Calculated properties

Task: estimate the rev-vdW-DF2 result for a single iridium solute atom on a substitutional site 0.3 Å below the (10-11) surface of ruthenium.
Answer: Ir height above the topmost atoms of the clean surface -0.28 Å, off-center displacement of Ir 0.02 Å, Ir–Ru nearest-neighbour distance 2.63 Å, atoms-in-molecules (AIM) charge of iridium -0.38 e and maximum displacement of the host atoms 0.02 Å